DFT results

When In₄SnGe₃Bi₄ [Cm] is calculated with PBEsol, the atomic volume is 26 Å³ per atom.